HSE06@PBE predicts that tetragonal Pb2ZrSnO6 (P4/mmm) has a calculated Eg of 3.57 eV.
r2SCAN gives Zn3Bi2 (Pn-3m) (at 1.5 GPa) a lattice parameter a of 6.419 angstrom, a calculated density of 7.710 g/cm^3 and a ⟨dNN⟩ of 2.780 angstrom.
PBEsol gives monoclinic Ag9CuIn2Sn4 (Cm) (uniaxial strain ∥ [100]: +3%) a D(E) averaged from about 0.4 eV below to about 0.4 eV above EF of 0.289 states/eV per atom, an energy difference ΔE with respect to the unstrained lattice of 2.662 meV per atom and an axial stress under uniaxial loading (tensile positive) of 1.272 GPa.
r2SCAN gives trigonal ordered CdSe0.5Te0.5 (P3m1) (remark: doubtful: it includes the strain energy of another functional's geometry) an E_form of -0.63 eV atom⁻¹.